Calculated properties

compound & symmetry & case & theory & remark & result & experiment \\
\hline
cubic manganese disulfide (MnS2) & Pa-3, cubic & - & r2SCAN meta-GGA & - & electronic density of states near the Fermi level (within about 0.4 eV) 0.314 states/eV per atom; DOS spin polarization near EF -96.14 %; largest atomic spin magnetic moment 1.178 μB & MnS2 (pyrite, Pa-3): ordered moment 5 μB (for Mn) \\
germanium selenide (GeSe) & - & Sb_Ge in a sheet, 1/16 substitution & GGA-PBEsol & doubtful & net spin magnetic moment per cell 0.482 μB; largest atomic spin magnetic moment 0.069 μB & - \\
hexagonal tantalum nitride (TaN) & P-62m, hexagonal & (10-10) surface, t_film = 16.6 Å & GGA-PBE & - & average nearest-neighbor distance 2.093 Å; film thickness (nucleus to nucleus) 14.74 Å; shortest interatomic distance 2.050 Å & - \\
tetragonal HfO8Si2Zr & I-4m2, tetragonal & neutral V_O (site 2 of 2), 36-atom supercell, elemental reference states & MACE-MPA-0 (machine-learned potential) & - & defect formation enthalpy ΔHf 5.63 eV & - \\
monoclinic Al2C2Ca(110) slab & P2/m, monoclinic & t_film = 10.0 Å & RPBE & - & calculated energy gap 0.00 eV & - \\
trigonal C2Ge5Si & P3m1, trigonal & As_Ge (next to 3 Ge and 1 Si), 1/20 substitution & PBE+D3(BJ) & doubtful: it includes the strain energy of another functional's geometry & substitutional energy 0.39 eV & - \\
WReSe4 & Cm & - & optB88-vdW & - & E_form -0.31 eV per atom & - \\
monoclinic Ge2InO7Y & C2, monoclinic & - & GGA-PBE & - & E_form -2.13 eV per atom & - \\
monoclinic HfS4Ti & P2/m, monoclinic & sheet, 1 ML & PBE+D3(BJ) & - & cleavage energy Ecl 0.45 J/m2 & - \\
In2SeS & P63mc & sheet, 1 layer & PBE+D3(BJ) & doubtful & VBM depth below vacuum 6.31 eV & - \\
monoclinic MoReS4 & C2/m, monoclinic & sheet, 1 ML & r2SCAN meta-GGA & - & calculated energy gap 0.00 eV & - \\
monoclinic Al3As3InP & Pm, monoclinic & - & HSE06@PBE & - & calculated largest spacing between adjacent energy levels near the Fermi level 2.211 eV; calculated occupied-unoccupied gap 2.211 eV & - \\
monoclinic yttrium bromide (YBr3) & C2/m, monoclinic & sheet, 2-layer stack & HSE06@PBE & - & calculated direct band gap 5.240 eV & - \\
beta-germanium nitride & - & neutral V_N (site 2 of 2), cell size N_atoms = 28 & GGA-PBEsol & doubtful & net spin magnetic moment per cell 0.485 μB; largest atomic spin magnetic moment 0.039 μB & - \\
monoclinic MoS4Ta & C2/m, monoclinic & sheet, 1 ML & r2SCAN+D3(BJ) & - & cleavage energy Ecl 0.47 J/m2 & - \\
TiSnSe4 & - & Bi substituting for Se (next to 1 Sn and 2 Ti) in a sheet, 6.25% Bi & GGA-PBEsol & - & electronic density of states near the Fermi level (within about 0.4 eV) 0.327 states/eV per atom & - \\
zinc-blende cadmium oxide(110) slab & - & t_film = 10.8 Å & GGA-PBEsol & - & VBM depth below vacuum 5.81 eV & - \\
tetragonal CaPd2Si2 & I4/mmm, tetragonal & - & WC & - & electronic density of states near the Fermi level (within about 0.4 eV) 0.515 states/eV per atom & - \\
Au3Na2 & - & (100) film, thickness ~7 Å, Ni replacing the outermost Au atoms & GGA-PBE & - & average nearest-neighbor distance 2.635 Å; vertical height h between the lowest and highest atoms 4.186 Å; dNN between a substituted site and the rest of the film 2.493 Å & - \\
tetragonal Ga3S4Sb & I4/mmm, tetragonal & Sn_Sb, 1/4 substitution & GGA-PBE & - & electronic density of states near the Fermi level (within about 0.4 eV) 0.407 states/eV per atom & - \\
Mo2RuN3 & Cc & neutral Mo vacancy (site 2 of 2), 36-atom cell, from the pure elements & r2SCAN meta-GGA & - & defect formation enthalpy ΔHf 1.02 eV & - \\
cubic AlCoCu & F-43m, cubic & - & GGA-PBE & - & electronic density of states near the Fermi level (within about 0.2 eV) 0.964 states/eV per atom; ⟨vF⟩ 2.724 10⁵ m/s; DOS spin polarization near EF -38.39 %; largest atomic spin magnetic moment 0.654 μB & - \\
orthorhombic Ge2HfZr(100) slab & Pmmn, orthorhombic & t_film = 6.0 Å & optB88-vdW & doubtful: it includes the strain energy of another functional's geometry & surface energy 1.71 J/m2 & - \\
rutile-type ZrO2 & P42/mnm & (100) surface, 4.9 Å film & MACE-MPA-0+D3(BJ) (machine-learned potential) & - & surface energy 1.21 J/m2 & ZrO2 (amorphous): mean surface energy 0.7 J/m² (surface enthalpy, derived from calorimetric data) \\